{"compound": "Ba4Cd", "space_group": "I4/m", "method": "PET-OMat-S (machine-learned potential)", "lowest zone-centre optic mode frequency (negative when imaginary) [cm-1]": 42.59}